DFT results

- orthorhombic Sc₃NbN₄ [Cmmm]: DFT-r2SCAN ρλ along the worst axis 15.6 ×10⁻¹⁶ Ω m²